First-principles data

MACE-MPA-0 (machine-learned potential) predicts that rhombohedral Be3HgSTe3 (R3m, #160) has a volume of 24 Å³ per atom.